DFT results

| Formula | Symmetry | System | Theory | Remark | CBM depth below vacuum [eV] | experimental value |
|---|---|---|---|---|---|---|
| B1 magnesium oxide(001) surface | - | d_slab = 8.4 Å | PW91 | - | 1.7 | MgO (rocksalt, Fm-3m): electron affinity = 0.85 eV (300 K) |
| PbGe3Se4 | - | sheet | r2SCAN | doubtful | 3.6 | - |
| theta-alumina(001) surface | - | d_slab = 16.5 Å | LDA | - | 4.2 | Al2O3 (amorphous): electron affinity = 3 eV |
| Cd2 Se1 Te1(11-20) surface | P3m1 | d_slab = 4.5 Å | PBE0@PBE | - | 3.0 | - |
| S1 Se1 Te1 Zn3(11-20) surface | P3m1 | d_slab = 4.0 Å | PBEsol | - | 3.2 | - |
| B3 aluminum phosphide(110) surface | - | d_slab = 3.9 Å | PBE | - | 3.7 | - |
| zinc-blende indium nitride(110) surface | - | d_slab = 5.4 Å | PBE | - | 4.5 | InN (P63mc): electron affinity = 5.8 eV |
| ZrSe2 (zirconium diselenide) | - | 2D slab | PBEsol | - | 5.2 | - |
| As1 In3 P2(100) surface | Imm2 | d_slab = 8.4 Å | r2SCAN+D4 | - | 3.9 | - |
| Na3SbS4 (sodium thioantimonate) | I-43m | (001) facet, d_slab = 14.2 Å | PBEsol | - | 4.1 | - |
| WZ aluminum arsenide(10-10) surface | - | d_slab = 6.9 Å | SCAN | - | 3.8 | AlAs (F-43m): electron affinity = 3.5 eV (approximate value) |
| Bi2Te3 (bismuth telluride) | R-3m | 2D slab, 1 monolayer | PBE+D3(BJ) | - | 4.3 | Bi2Te3 (R-3m): electron affinity = 5.2 eV |
| Ge1 Sb2 Se1 Te3 | - | 2D slab | PBE | doubtful | 4.2 | - |
| FeOCl-type zirconium nitride bromide | - | 2D slab, number of layers: 3 | HSE06@PBE | - | 3.9 | - |
| rutile-type zirconia(001) surface | P42/mnm | d_slab = 8.1 Å | PBE | - | 2.1 | ZrO2 (phase not stated): electron affinity = 2.5 eV |
| magnesium zinc sulfide (MgZn2S3) | Cm | (010) facet, d_slab = 5.7 Å | optB88-vdW | - | 3.2 | - |
| TlGaPAs | R3m | (11-20) surface, 4.1 Å film | LDA | - | 4.1 | - |
| zinc-blende boron phosphide(110) surface | - | d_slab = 14.4 Å | r2SCAN | - | 5.1 | - |
| indium gallium aluminum arsenide (InGa2Al2As5) | Imm2 | (010) facet, d_slab = 8.1 Å | TPSS | - | 4.1 | - |
| Ge2Sb2Te5 (GST) | Cm | (010) facet, d_slab = 12.2 Å | WC | - | 4.0 | - |
| corundum-type In2O3 | R-3c | (0001) surface, 4.9 Å film | HSE06@PBE | - | 4.3 | In2O3 (Ia-3): electron affinity = 4.5 eV |
| Br2 Nb1 Se2 | - | Hf_Nb defect in a sheet, 1 in every 6 substituted | HSE06@PBE | - | 3.8 | - |
| Bi2 Sb2 Se3 Te3 | Cm | 2D slab, number of layers: 2 | PBE+D3(BJ) | doubtful | 4.9 | - |
| SnGeSTe | R3m | (11-20) surface, 6.2 Å film | PBE | - | 4.1 | - |